Computed values

Task: estimate the WC result for a (111)-oriented surface of vacancy-ordered double perovskite rubidium hexachlorotitanate(IV) in Fm-3m (17.7 Å thick film).
Answer: theoretical direct gap Eg,dir 2.172 eV

Q: What does PBE+D3 give for a (11-20)-oriented surface of ZnGeN2 (zinc germanium dinitride) in R3m (9.5 Å thick film)?
A: The IP is 5.31 eV.

Q: What does PBE+D3 give for As2Se3 in C2/m?
A: The directional harmonic mean hole mass ⟨1/mh*⟩⁻¹ is 0.216 m₀.

Q: What does DFT-PBE give for VFe in R-3m?
A: The DOS near EF (about ±0.4 eV) is 1.240 states/eV per atom, the spin polarisation of the electronic states near the Fermi level is 50.73 % and the largest local magnetic moment (spin contribution) is 0.963 μ_B.
In experiments on VFe (Pm-3m), the ordered moment is 0.91 μB (for Fe, ordered alloy, average Fe moment).

Task: estimate the DFT-PBE result for a neutral missing nitrogen atom (VN) (site 1 of 2) in β-trisilicon tetranitride (calculated in a cell of 28 atoms).
Answer: theoretical largest energy gap near the Fermi level 2.246 eV and theoretical E_gap (HOMO-LUMO) 0.000 eV
Experiment gives undoped Si3N4 (amorphous) a band gap of 5.0 eV (approximate value).

Q: What does DFT-PBE give for anatase HfO2 in I41/amd?
A: The formation energy is -3.49 eV/atom.
Experimentally, HfO2 (phase not stated) has a formation enthalpy of -266 kcal/mol (298 K).

Q: What does HSEsol give for the orthorhombic stannous sulfide (110) surface in Pnma (7.6 Å thick film)?
A: The theoretical energy gap is 1.54 eV.
When bulk SnS (Pnma) is measured, the band gap is 1.06 eV (single crystal, 300 K, indirect, XPS and IPES).

Q: What does rVV10 give for a 2D slab of GeSb2Se2Te2 in R3m (1L) (remark: doubtful)?
A: The IP is 5.97 eV.

Task: estimate the DFT (LDA) result for silicon replacing arsenic (SiAs) in In2AlP2As in P3m1 (1 out of 4).
Answer: ΔE_sub 1.29 eV

Q: What does LAK give for a 2D slab of PdSeO3 (palladium(II) selenite) in P21/m (1L) (remark: doubtful: it includes the strain energy of another functional's geometry)?
A: The formation energy is -0.76 eV/atom.

Task: estimate the DFT (LDA) result for Si3C2Ge in C2 (remark: doubtful: it includes the strain energy of another functional's geometry).
Answer: formation energy 0.10 eV/atom

Task: estimate the DFT (LDA) result for a neutral germanium-on-cobalt antisite defect (GeCo) (6-fold site) in Ti4Co7Ge6 in Im-3m (calculated in a cell of 34 atoms) (remark: doubtful).
Answer: DOS near EF (about ±0.4 eV) 0.835 states/eV per atom

Q: What does MACE-MPA-0 (machine-learned potential) give for ZnCd3Sn2O8 in Pm?
A: The largest normal-mode wavenumber at the simulation cell's Brillouin-zone center is 595.0 cm-1.

Task: estimate the PET-OMat-S+D3(BJ) (machine-learned potential) result for a neutral missing indium atom (VIn) (site 3 of 4) in In4AlPAs4 in Cm (30-site supercell, all Δμ = 0 relative to the elemental phases).
Answer: ΔEf 3.68 eV

Q: What does DFT-PBEsol give for Sb substituting for Te in zinc-blende CdTe in F-43m (1 in 16)?
A: The ΔE_sub is 1.49 eV.

Task: estimate the MACE-MPA-0 (machine-learned potential) result for Hf2TaC3 in I4/mmm.
Answer: atomic volume 12.0 Å³ per atom

Q: What does DFT-PBE give for the L10 NiFe (101) surface in P4/mmm (10.3 Å thick film)?
A: The surface energy σ is 2.14 J/m^2.

Task: estimate the DFT-PBEsol result for a neutral oxygen interstitial defect (O_i) in HfRuP in P31m (27-site supercell, all Δμ = 0 relative to the elemental phases) (remark: doubtful: two programs disagree under PBEsol).
Answer: ΔEf -1.10 eV

Task: estimate the r2SCAN+D3(BJ) result for a neutral missing hydrogen atom (VH) (12-fold site) in Sr2H3I in P-3m1 (24-site supercell, all Δμ = 0 relative to the elemental phases) (remark: doubtful: it includes the strain energy of another functional's geometry).
Answer: ΔEf 1.09 eV

Task: estimate the DFT-PBE result for P substituting for S (3-fold site) in a sheet of Bi4S3Te3 (1 in 6) (remark: doubtful).
Answer: work function Φ 5.72 eV

Task: estimate the DFT (LDA) result for the TaW2Mo (010) surface in Cmm2 (11.3 Å thick film) (remark: doubtful: it includes the strain energy of another functional's geometry).
Answer: surface energy σ 3.37 J/m^2

Task: estimate the LDA (VWN) result for a neutral silicon-on-cobalt antisite defect (SiCo) in Co3NiSi8 in Pm-3m (calculated in a cell of 24 atoms).
Answer: DOS near EF (about ±0.4 eV) 0.251 states/eV per atom

Task: estimate the PET-OMat-S (machine-learned potential) result for a neutral missing gallium atom (VGa) (site 5 of 6) in Ga2PAs in P3m1 (36-site supercell, all Δμ = 0 relative to the elemental phases).
Answer: ΔEf 3.99 eV

Task: estimate the PBE+D3(BJ) result for TaMoS4 in Pm.
Answer: DOS near EF (about ±0.2 eV) 0.440 states/eV per atom